DFT results

## bare ruthenium(0001), full inhibitor layer of acetylacetone (enol) (bound by Hacac → C5H7O2* + ½ H2), 1.57 nm² supercell, coverage of 2.5 molecules/nm²
r2SCAN+rVV10 results
mean surface-adsorbate C-Ru bond length: 2.25 angstrom
mean surface-adsorbate O-Ru bond length: 2.17 angstrom
average total Bader charge of the largest chemisorbed fragment of a molecule: -0.73 e
change in cell dipole moment relative to the uninhibited surface, positive with the positive end outward: 1.48 e Å